According to CCSD(T)//ωB97X-D3(BJ), the electron-induced heterolytic dissociation YCl3(CO) → YCl3⁻ + CO⁺ in the gas phase (remark: not checked against measurements) has a thermodynamic energy threshold E_thr at 0 K of 13.06 eV.
According to DFT-r2SCAN, K interstitial in a-MgSiO3 (charge state +1, averaged over cells) (remark: a learned potential made the glass) has a QTAIM charge of K at the start of migration of 0.86 e, a M_tot at the migration IS of 0 μ_B, a d_min(K–X), X = any atom, migration initial state of 2.54 Å and a glass strain energy at the initial minimum of the migration path of 0.32 eV.
According to optB88-vdW//rev-vdW-DF2, Al(CH3)F2* → Al(CH3)F* + F* on Al/Co-terminated CoAl(110) (remark: the same calculation in rev-vdW-DF2 missed its lab check) has an energy barrier for the surface reaction from the adsorbed initial state of 0.63 eV and a TS energy vs. gas-phase reactant of -1.12 eV.
At the transition-state theory on rev-vdW-DF2//r2SCAN+rVV10 level, the reaction O-Hf(NEtMe)3* + H2Se → O-Hf(NEtMe)2(SeH)* + HNEtMe (co-reactant's ligand exchange; following O-H* + Hf(NEtMe)4 → O-Hf(NEtMe)3* + HNEtMe; the grafted Hf is bonded to one O and one OH of the surface) on SiO2(101) surface (α-cristobalite) bearing 4.9 OH/nm² as single silanols (in-plane supercell area 1.63 nm²) (remark: r2SCAN+rVV10 missed its lab check on barriers; a lower path may exist) shows a log10 of the number of barrier crossings per second per free site from the gas at 1 Torr, 100 °C of -1.0, a log10 of the number of barrier crossings per second per free site from the gas at 1 Torr, 200 °C of -0.4, a log10 of the number of barrier crossings per second per free site from the gas at 1 Torr, 300 °C of 0.1, a log10 of the number of barrier crossings per second per free site from the gas at 1 Torr, 400 °C of 0.4, a log10(k/s⁻¹) from the adsorbed state at 100 °C of 4.5 and a log10(k/s⁻¹) from the adsorbed state at 200 °C of 6.1.
According to PBE0-D3(BJ), the gas-phase reaction As(NiPr2)3 → As(NHiPr)(NiPr2)2 + propene (remark: not checked against measurements) has a ΔH‡ (298 K), one step of 256.7 kJ/mol and a molar entropy of activation for one step at 298 K and 1 bar of 6 J/(mol K).
According to LAK on r2SCAN geometries, an O atom (neighbours Zn at 1.99 Å (which has 4 O), Zn at 2.00 Å (4 O), Ga at 2.06 Å (5 O), In at 2.25 Å (5 O); 2.3 Å from the defect) at an O vacancy (charge +2; the missing O was bonded to 1 In, 1 Ga and 2 Zn; nearest metals Zn at 1.8 Å, Zn at 1.8 Å, Ga at 2.7 Å, In at 3.0 Å and Zn at 3.0 Å) in a-InGaZnO4 (cooling rate 3 K/ps) (remark: such values missed their lab check; a learned potential made the glass; includes a lasting rearrangement of the glass; the sign means little, as η is near 1) has a ¹⁷O quadrupolar coupling constant C_Q of 2.66 MHz and a ηQ of 0.88.
At the rev-vdW-DF2 level, solid Mo(C5H4tBu)2Cl2 (molecular crystal, space group P21) (remark: this method missed its lab check on differences between like compounds; this functional's sublimation energies depend on the pseudopotentials) shows an electronic energy change on sublimation (no vibrational terms) of 161.3 kJ/mol, a heat of sublimation at 298 K of 155.5 kJ/mol, a negative of the intermolecular contribution to the lattice energy (−U_inter) of 172.7 kJ/mol and an energy change upon gas-phase geometry optimization of a molecule extracted from the crystal of -11.4 kJ/mol.
At the PBE0-D3(BJ)//ωB97X-D3(BJ) level, the gas-phase dissociative ionization e⁻ + ZrCl(NMe2)2 → ZrCl(NMe2)⁺ + NMe2 + 2 e⁻ (remark: not checked against measurements) shows a thermodynamic energy threshold E_thr at 0 K of 10.09 eV.
According to r2SCAN+rVV10, the reaction O-H* + MoO2Cl2 → O-MoO2Cl* + HCl at a full inhibitor layer of phenol (bound by phenol + OH* → C6H5O* + H2O; 3.6 per nm²) on OH-terminated amorphous Al2O3 (7.2 OH nm⁻²) (in-plane cell area 1.11 nm²) (remark: an unconfirmed saddle; one patch of a glass that a learned potential made; the slab has a lower form) has a dTS(H–Cl), reacting atoms of 1.48 Å, a dTS(Mo–O), reacting atoms of 2.24 Å, a dTS(O–H), reacting atoms of 1.29 Å and a dTS(Mo–Cl), reacting atoms of 3.08 Å.
At the r2SCAN + transition-state theory with r2SCAN vibrations level, the Si adatom on Si-terminated C40 NbSi2(10-11) (top atoms shifted to the lowest form found in the cut's own cell) (remark: this method missed its lab check on pure metals' adatoms; a lower path may exist; this form of the face wouldn't be stable in equilibrium) shows a log10 of the defect diffusion coefficient in cm²/s at 300 °C perpendicular to [010] of -7.5.
At the r2SCAN on r2SCAN+rVV10 geometries level, a surface Hf atom (bonded to 6 O, and to Br of the adsorbate; 1.9 Å below the adsorbate-free surface's top heavy atom) beside intact adsorbed HBr on HfO2(-111) (monoclinic, hydroxylated, 2.3 terminal OH nm⁻² + 2.3 bridging OH nm⁻²) (at a coverage of 0.76/nm²) (remark: at best metastable, as a reacted form is lower) shows a Bader charge on Hf in the ground state of 2.63 e and a Bader charge on Hf in the core-hole state, including the charge of the hole of 2.75 e.
At the r2SCAN ΔSCF on r2SCAN+rVV10 geometries level, a surface Ti atom (bonded to 8 Si, and to I of the adsorbate; level with the adsorbate-free surface's top heavy atom; one of 2 alike) beside intact adsorbed SiH2I2 on pristine (001) facet of C54-type TiSi2 (at a coverage of 0.64/nm²) (remark: its lab check passed, but had no case like this; the thin slab distorts; the surface is metastable, as it has a lower form; at best metastable, as a reacted form is lower) shows a Ti 2p3/2 core-level shift with respect to the substrate line of 0.48 eV, a Ti 2p3/2 CLS in the initial-state approximation, relative to the substrate peak of 0.84 eV and a final-state contribution to the Ti 2p3/2 core-level shift relative to the substrate peak of -0.36 eV.
According to PBEsol ΔSCF on r2SCAN geometries, B incorporated on the C sublattice next to N incorporated on the C sublattice (B_C–N_C) in 4H-SiC (4H polytype, charge 0, on the C site with 4 Si at 1.89 Å and the C site with 4 Si at 1.88 to 1.90 Å, atom: N with 4 Si at 1.88 to 1.95 Å, part of the defect) (remark: such values missed their lab check) has a N 1s XPS chemical shift vs. N on the C site (q = +1) of -0.51 eV.
According to scalar-relativistic LDA, a pair of neutral Si and Pd atoms in vacuum (lowest state found, E(AB) − E(A) − E(B)) (remark: not checked against measurements) has a pair potential V(r) at r = 0.5 Å of 1195.5 eV, a pair potential V(r) at r = 0.6 Å of 680.5 eV, a pair potential V(r) at r = 0.7 Å of 412.7 eV, a pair potential V(r) at r = 0.8 Å of 257.7 eV, a pair potential V(r) at r = 0.9 Å of 158.8 eV and a pair potential V(r) at r = 1 Å of 95.62 eV.
At the DFT-HSE06 level, Al incorporated on the Y sublattice (Al_Y) in cubic Y2O3 (No. 206) (Wyckoff 8a site, 6-fold coordinated by O, mean neighbour distance 2.28 Å) (remark: a charge may not be stable; the carriers may be the host's own; the host's gap may be too narrow) shows a charge-state transition level (+4/+3) referenced to the VBM of 0.33 eV, a charge-state transition level (+4/+3) under the CBM of 5.32 eV, a charge-state transition level (+3/+2) referenced to the VBM of 0.36 eV and a charge-state transition level (+3/+2) under the CBM of 5.30 eV.
At the HISS level, Co on Si's site in diamond cubic Si (Fd-3m) (net spin 1 μB at charge 0 and 2 μB at charge -1) (remark: may be a broken-symmetry spin state) shows a mass-weighted structural difference ΔQ = (Σ mi ΔR_i²)^½ between charge states 0 and -1 of 1.27 amu^½ Å and a largest atom displacement on changing charge state, 0/-1 of 0.07 Å.
At the r2SCAN+rVV10 on rev-vdW-DF2 geometries level, an ordered monolayer of the phosphonic acid C6H6F9O3P (R-PO(OH)2 → RPO3H* + H*, R = 1H,1H,2H,2H-perfluorohexyl, H* on a surface anion) on bare (111) surface of Cu2O (remark: not checked against measurements; a non-stoichiometric surface may be more stable; a small difference, which magnifies errors; at one density or more, a proton has passed between the heads, so the equation gives their average form; at one density or more, includes a rearrangement of the surface; at one density or more, protons moved, so the layer isn't quite the equation's product) shows a differential reaction energy per molecule from 1.61 to 2.15 molecules/nm² (negative = favorable) of -3.5 eV.
At the PBEsol on r2SCAN geometries level, one impact of a neutral 8 eV He atom on bare W(100) surface (incident along the normal, on a line that passes 0.35 Å from W 1.5 Å below the top and 1.87 Å from W 3.1 Å below the top, slab at 0 K, at the moment of the greatest force on the projectile) (remark: not checked against measurements; one trajectory, not a mean) shows a PE vs. resting slab + distant projectile of 6.75 eV.
According to HISS, Sr incorporated on the Ga sublattice (Sr_Ga) in α-GaN (spin magnetic moments of 1 and 0 μB in charge states 0 and -1, respectively) (remark: from an extrapolated curve; such barriers missed their lab check, and real ones can be far lower) has a classical thermal barrier for hole capture from the 1D configuration-coordinate model, starting charge state -1 of 0.07 eV.
According to DFT-r2SCAN, substitutional Os on the Mo site at the maximum of the generalized stacking fault energy (GSFE) curve for 1/2[11-1] slip on the (112) plane in Mo (No. 229) (remark: not checked against measurements) has a segregation energy at the site closest to the fault plane (negative = bound) of -0.583 eV.
At the r2SCAN+rVV10 level, wurtzite Al0.67Sc0.33N with Hf on 18.8% of the cation sites and compensating vacancies on 6.25% of the cation sites (stress-free, one quasi-random Al20Sc16Hf9N48 cell) shows an average volume per cation of 23.99 Å^3, a unit-cell c/a ratio of 1.313 and a ⟨u⟩ of 0.4589.
According to r2SCAN+rVV10, 3.12 cat.% La + 3.12 cat.% Sc co-doped tetragonal Hf0.5Zr0.5O2 (P42/nmc) with compensating O vacancies on 1.56% of O sites (unstressed, disorder represented by a single Hf15Zr15LaScO63 quasirandom cell) (remark: the tetragonal cell is distorted, and is tetragonal only on average) has a ρ of 8.071 g/cm³ and an effective infrared-active mode frequency of 233 cm⁻¹.
At the PBEsol on HSE06 geometries level, a N antisite on the O site next to an interstitial H atom (N_O–H_i) in Si2N2O (No. 36) (charge +1, spin 1/2, about Cs symmetry, nucleus: Si with 1 O at 1.62 Å and 3 N at 1.71 to 1.74 Å, 3.64 Å from the atom with the most spin, mean of 2 alike) shows a net unpaired spin inside the atomic Voronoi polyhedron of 0.000 electrons.
According to HSE06 on r2SCAN+rVV10 geometries, wurtzite GaN with Ca on 25% of the cation sites and Zr on 25% of the cation sites (stress-free, one quasi-random Ga24Ca12Zr12N48 cell, lowest unconstrained path found for polarization reversal in 48 formula units) has a calculated bandgap (at the transition state) of 2.38 eV.
At the ωB97M-V//ωB97X-D3(BJ) level, the electron-impact fragmentation of SiOBr2 gas into the cation SiBr2⁺ and the atomic anion O⁻ (remark: not checked against measurements) shows a thermodynamic energy threshold E_thr at 0 K of 13.16 eV.
At the ωB97M-V//ωB97X-D3(BJ) level, SiHF⁺ formation from gaseous SiH2F⁺ by neutral loss of H (remark: not checked against measurements) shows a dissociation energy at 0 K of 3.81 eV.
At the transition-state theory on optB88-vdW//r2SCAN+rVV10 (no better than guessing on published processes) level, the initial uptake of tricarbonyl(trimethylenemethane)ruthenium after the inhibitor 1,2,4-triazole (100 Pa; a layer with a one-molecule gap in each cell wherever it stays) on bare Ru(0001) vs. methylated amorphous SiO2 standing in for SiOCH, σ(Si-CH3) = 2.8 nm⁻², σ(OH) = 1.4 nm⁻² (at 10 Pa precursor) (remark: r2SCAN+rVV10 missed its lab check on sticking probabilities; first steps on ideal surfaces, not a film's selectivity; one patch of a glass that a learned potential made; the limits are for a further step that takes 1 s or no time; the slab may have a lower form; this approach missed its lab check on selectivity; uptake on Ru(0001) is rough; uptake on SiOCH may be too low) shows a lower limit of log10 of the uptake-rate ratio Ru(0001)/SiOCH at 250 °C of 7.5, a lower limit of log10 of the uptake-rate ratio Ru(0001)/SiOCH at 350 °C of 6.8, an upper end of the range of log10(rate on Ru(0001) / rate on SiOCH) for uptake at 250 °C of 9.1 and an upper end of the range of log10(rate on Ru(0001) / rate on SiOCH) for uptake at 350 °C of 10.3.
At the PBE0-D3(BJ)//ωB97X-D3(BJ) level, the gas-phase dissociation MoCl5(SMe2) → MoCl5 + Me2S (remark: not checked against measurements) shows a bond dissociation energy (BDE) at 0 K of 0.91 eV.
At the DFT-r2SCAN level, N segregated to the coincidence interface between Mo(110) and TiN(001) (1 solute per 0.84 nm², 12:10 surface unit cell match, twist angle 26.2°, TiN strain -1.9% and -4.1%) (remark: not checked against measurements; an idealized interface, with no sites tried inside the TiN; the fracture surfaces are metastable) shows an E_seg,FS (interstitial site in bulk Mo, solute on the TiN fracture surface, negative if favourable) of 0.64 eV.
According to ωB97X-D3(BJ), gaseous Al(allyl)3 (name: tris(allyl)aluminium) has a shortest Al–C bond length (central atom to ligand) of 1.971 Å, a longest Al–C distance from the central atom to a ligand of 3.859 Å, a smallest allyl-Al-allyl angle of 93 degrees and a largest allyl-Al-allyl angle of 165 degrees.
According to DFT-r2SCAN, an O atom (bonded to 3 In and 1 Ga; to 2 In and 1 Ga without the defect; 2.06 Å from the defect) at an O vacancy (charge +2; the missing O was bonded to 2 In and 2 Ga; nearest metals In at 2.2 Å, Ga at 2.4 Å, In at 2.5 Å, Ga at 2.6 Å and Ga at 3.4 Å) in amorphous In-Ga oxide (In:Ga = 3:1) (remark: not checked against measurements; a learned potential made the glass; includes a lasting rearrangement of the glass; without the cell's charged background, about 0.2 eV higher per unit of positive charge; with the core hole its sign may differ) has an initial-state O 1s core-level binding energy shift relative to the O average in the defect-free film of 0.25 eV and a ΔEB(O 1s, initial state) with respect to the same site in the defect-free cell of 0.82 eV.
According to DFT-r2SCAN, oxygen-vacancy–nitrogen complex near the interface of an amorphous Al2O3 film on amorphous InGa3Zn2O8 (at a depth of 0.8 Å in amorphous InGa3Zn2O8 from interface 2) (remark: one site in one model; the glass itself may hold the carrier; includes a wider rearrangement of the stack; the same calculation in HSE06 missed its lab check) has a (+4/+3) charge transition level above the a-InGa3Zn2O8 VBM of 0.32 eV and a (+3/+1) charge transition level above the a-InGa3Zn2O8 VBM of 0.49 eV.